First-principles data

[r2SCAN] Si(100)-(2×1), with one H on each dimer atom, then modified (H replaced by Cl: 5.1 per nm²), recoil ejection of Cl from the surface, kick along the outward normal to the Cl atom, which has 1 Cl-Si bond to the surface and is outermost, 1.18 nm² cell at 0 K (remark: Bader's method divides the host's own bonds unreliably): average net atomic charge (Bader) per Si atom bonded to it before the recoil is applied = 0.66 e